1. monoclinic Sc4GeO8 (#12): DD-r²SCANH theoretical E_g 6.29 eV